{"compound": "Mo", "space_group": "#229", "system": "(100) cleavage through a layer of substitutional Y on Mo sites, Γ_Y = 2.52 nm⁻² (1 per 4 primitive 2D cells), cell charge q = 0, cleaved between atomic planes spaced by 1.58 Å", "method": "PBEsol on rescaled r2SCAN geometries", "remark": "not checked against measurements; may be of another magnetic state", "rigid ΔW_sep per Y atom (doped minus pure crystal) [eV]": -2.57, "ideal cleavage strength (rigid separation, estimated at the opening where the r2SCAN stress peaks) [GPa]": 35.6, "relative shift of the maximum traction from the pure-crystal value, estimated at the opening of maximum traction in r2SCAN [%]": -15.6}